Calculated properties

According to ωB97M-V//ωB97X-D3(BJ), the reactant-complex minimum on the gas-phase potential energy surface for the protolysis Al(CH3)2Cl + (CH3)3CNH2 → Al((CH3)3CNH)(CH3)Cl + CH4 (spin singlet) (remark: not checked against measurements) has a H(298 K) − ΣH(free reactants, 298 K) of -128.4 kJ mol⁻¹.